Computed values

Task: estimate the r2SCAN meta-GGA result for trigonal Sb$_2$As (P-3m1).
Answer: volume 28.3 Å³ per atom

Q: What does r2SCAN meta-GGA give for monoclinic AgAl$_3$O$_5$ (P2$_1$/c)?
A: The calculated electronic band gap is 2.62 eV.

Task: estimate the r2SCAN meta-GGA result for orthorhombic ErMo$_3$ (Pmc2$_1$) (remark: 4f moments left out).
Answer: magnetization M 0.02 μB per atom

Q: What does r²SCAN+rVV10 give for triclinic WSbO$_5$ (P1)?
A: The magnetization M is 0.00 μB per atom.